| crystal | system | functional | remark | ΔE_rxn per atom removed (overall reaction) [eV] |
|---|---|---|---|---|
| non-crystalline HfO2 with 6.7 F atoms per square nanometre | reaction Hf* + 4 F* + 2 Si(CH3)3(OCH3)(g) → Hf vacancy + HfF2(OCH3)2(g) + 2 SiF(CH3)3(g) at a top Hf atom (originally bonded to 5 F and 1 O), 1.19 nm² surface cell | HSE06-D3(BJ)//r2SCAN+rVV10 | r2SCAN+rVV10 missed its lab check on which materials etch; one patch of a glass that a learned potential made; the surface is metastable, as it has a lower form | 3.68 |